Calculated properties

film of Pt(001) on La-terminated X1 oxyorthosilicate-type La₂SiO₅(010) by r²SCAN+rVV10 with HSE06 band edges → electron barrier 3.43 eV
amorphous Sr2Ta2O7 on 4H-SiC by r²SCAN with hybrid band edges (remark: a learned potential made the glass; this method failed a lab check: barrier for electrons) → electron barrier 0.415 eV
CuAu(101) on SrF2(111) (fluorite structure) by r²SCAN+rVV10 with HSE06 band edges → electron barrier 4.06 eV
ZrSi₂(021) on top of Sc₂S₃(001) by r²SCAN+rVV10 with HSE06 band edges (remark: this method failed a lab check: a barrier's change between two metals on one substrate) → electron barrier 0.286 eV, hole barrier 1.65 eV
PdTe(10-10) on top of CsH(100) by r²SCAN+rVV10 with HSE06 band edges (remark: this method failed a lab check: a barrier's change between two metals on one substrate) → electron barrier 2.83 eV, hole barrier 0.393 eV
ThNi₂(10-10) on top of CdTe(110) by r²SCAN+rVV10 with HSE06 band edges (remark: this method failed a lab check: a barrier's change between two metals on one substrate) → electron barrier 0.0663 eV, hole barrier 1.22 eV
NiB(010) on top of SrSe(100) by r²SCAN+rVV10 with HSE06 band edges (remark: this method failed a lab check: a barrier's change between two metals on one substrate) → electron barrier 1.42 eV, hole barrier 1.52 eV
Nb(110) on top of cubic ZnS(110) by r²SCAN+rVV10 with HSE06 band edges (remark: this method failed a lab check: a barrier's change between two metals on one substrate) → electron barrier 0.811 eV, hole barrier 2.59 eV
ScSi on Ge(110) by r²SCAN with HSE06 band edges → electron barrier 0.440 eV, hole barrier 0.213 eV
monolayer SnSe2 on TiS2 by r²SCAN+rVV10 with HSE06 band edges (remark: this method failed a lab check: a barrier's change between two contacts, against spectra) → electron barrier 0.743 eV, hole barrier 0.692 eV
Ru(0001) on Hf-ended SrHfO3(101) (orthorhombic perovskite structure) by r²SCAN+rVV10 with HSE06 band edges → electron barrier 2.76 eV
Pt₃Si(11-1) on top of tetragonal BaTiO₃(100), lattice match 2 by r²SCAN+rVV10 with HSE06 band edges (remark: this method failed a lab check: a barrier's change between two metals on one substrate) → electron barrier 0.342 eV, hole barrier 2.94 eV
Sc₂Si₂O₇/4H-SiC interface by r²SCAN with hybrid band edges (remark: a learned potential made the glass; this method failed a lab check: barrier for electrons) → electron barrier 1.48 eV
InGaP₂(001)/Ru interface by r²SCAN with HSE06 band edges (remark: this method failed a lab check: a barrier's change between two contacts on one III–V crystal; this method failed a lab check: a barrier's change between two nitrides or other such compounds on Si or Ge) → electron barrier 0.933 eV, hole barrier 0.800 eV
ZrN(100) on top of BP(100) by r²SCAN+rVV10 with HSE06 band edges (remark: this method failed a lab check: a barrier's change between two metals on one substrate) → electron barrier 1.21 eV, hole barrier 0.743 eV
Pb(100) on top of YInO₃(10-10), lattice match 2 by r²SCAN+rVV10 with HSE06 band edges (remark: this method failed a lab check: a barrier's change between two metals on one substrate) → electron barrier 0.289 eV, hole barrier 3.29 eV
PdAs₂(100) on top of AlWO₄(20-1) by r²SCAN+rVV10 with HSE06 band edges (remark: this method failed a lab check: a barrier's change between two metals on one substrate) → electron barrier 0.345 eV, hole barrier 1.99 eV
Sn(100) on AlF3(01−12) (rhombohedral trifluoride structure) by r²SCAN+rVV10 with HSE06 band edges → electron barrier 1.41 eV
NiTe₂(0001) on top of tetragonal BaTiO₃(100) by r²SCAN+rVV10 with HSE06 band edges (remark: this method failed a lab check: a barrier's change between two metals on one substrate) → electron barrier 0.743 eV, hole barrier 2.54 eV
As(0001) on top of InP(110) by r²SCAN+rVV10 with HSE06 band edges (remark: this method failed a lab check: a barrier's change between two metals on one substrate) → electron barrier 0.281 eV, hole barrier 1.10 eV
film of Au(001) on fluorite-type SrF₂(110) by r²SCAN+rVV10 with HSE06 band edges → electron barrier 4.76 eV
Rh(111)/1L-WSe₂ by r²SCAN+rVV10 with HSE06 band edges (remark: this method failed a lab check: a barrier's change between two contacts, against spectra) → electron barrier 0.966 eV, hole barrier 0.783 eV
Zr₅Al₃C(10-11) on top of SiC(110) (F-43m) by r²SCAN+rVV10 with HSE06 band edges (remark: this method failed a lab check: a barrier's change between two metals on one substrate) → electron barrier 0.528 eV, hole barrier 1.70 eV
InTe(111) on top of GdTaO₄(001) by r²SCAN+rVV10 with HSE06 band edges (remark: this method failed a lab check: a barrier's change between two metals on one substrate; 4f levels left out) → electron barrier 1.49 eV, hole barrier 4.11 eV
Co₂Si(001) on top of MgPdF₆(01-12) by r²SCAN+rVV10 with HSE06 band edges (remark: this method failed a lab check: a barrier's change between two metals on one substrate) → electron barrier 0.894 eV, hole barrier 3.34 eV
Al(100) on top of PtO₂(110) by r²SCAN+rVV10 with HSE06 band edges (remark: this method failed a lab check: a barrier's change between two metals on one substrate) → electron barrier 1.04 eV, hole barrier 1.07 eV
film of Rh(111) on BaO-terminated cubic perovskite-type BaTiO₃(001) by r²SCAN+rVV10 with HSE06 band edges → electron barrier 2.33 eV
P63/mmc V2GaC(0001) on P21/c La2Si2O7(001) by r²SCAN+rVV10 with HSE06 band edges (remark: this method failed a lab check: a barrier's change between two metals on one substrate) → electron barrier 2.65 eV, hole barrier 4.30 eV
CdS(0001)/Yb interface by r²SCAN with HSE06 band edges (remark: this method failed a lab check: a barrier's change between two contacts on one III–V crystal; this method failed a lab check: a barrier's change between two nitrides or other such compounds on Si or Ge) → electron barrier 0.0585 eV, hole barrier 2.10 eV
Be(0001) on top of Ag₂SO₄(001) by r²SCAN+rVV10 with HSE06 band edges (remark: this method failed a lab check: a barrier's change between two metals on one substrate) → electron barrier 1.08 eV, hole barrier 2.08 eV
RuO₂(100) on top of Si₃Ge(112) [diamond structure (110)] by r²SCAN+rVV10 with HSE06 band edges (remark: this method failed a lab check: a barrier's change between two metals on one substrate) → electron barrier 0.605 eV, hole barrier 0.220 eV
RuO₂(101) on top of Nd₂O₂Se(0001), lattice match 2 by r²SCAN+rVV10 with HSE06 band edges (remark: this method failed a lab check: a barrier's change between two metals on one substrate; 4f levels left out) → electron barrier 2.05 eV, hole barrier 0.931 eV